Computed values

1. ceria (CeO2) (space group Fm-3m), +0.8% uniaxial strain along [110]: r2SCAN meta-GGA strain energy per atom 0.365 meV per atom, axial stress under uniaxial loading (tensile positive) 1.367 GPa
2. half-Heusler HfPtGe (space group F-43m): DFT-LDA (remark: doubtful: it includes the strain energy of another functional's geometry) ΔE_f -1.00 eV per atom
3. BaSr4Te5 (space group C2/m): MACE-MPA-0 (machine-learned potential) Voigt–Reuss–Hill shear modulus 21.32 GPa, Hill-averaged Young's modulus 52.76 GPa, frequency of the highest optical mode at Γ in the computed cell 126.6 cm^-1, ν_VRH 0.237, polycrystalline longitudinal elastic wave velocity v_l 3.599 km s⁻¹, polycrystalline transverse sound velocity 2.112 km s⁻¹
4. CaRh3SiGe (space group P-6m2): DFT (PBEsol) Voigt–Reuss–Hill shear modulus 85.36 GPa, Hill-averaged Young's modulus 217.7 GPa, c11 249.4 GPa, c12 76.22 GPa, c13 128.8 GPa, c33 318.3 GPa